Si(100)-(2×1), with one H on each dimer atom versus amorphous SiO2 with 4.1 OH per nm², initial uptake of Ge2H6 with no inhibitor, precursor at 10 Pa by transition-state theory on optB88-vdW//r2SCAN+rVV10 (no better than guessing on published processes) (remark: r2SCAN+rVV10 missed its lab check on sticking probabilities; first steps on ideal surfaces, not a film's selectivity; one patch of a glass that a learned potential made; the slab has a lower form; this approach missed its lab check on selectivity) => log10 relative uptake rate (H-terminated Si vs. SiO₂, 400 °C) -4.2, log10 relative uptake rate (H-terminated Si vs. SiO₂, 500 °C) -3.5, log10 relative uptake rate (H-terminated Si vs. SiO₂, 600 °C) -3.0